formula; symmetry; method; calculated band gap [eV]
orthorhombic NaLi2AlF6; Pna2_1, No. 33; PBE0; 10.49